Simulation summary

NiTiMg (P4/nmm) by PBEsol -> formation energy -0.25 eV/atom